1. Ce3ThN4Te2 [P4mm, no. 99]: r2SCAN meta-GGA enthalpy of formation -1.86 eV/atom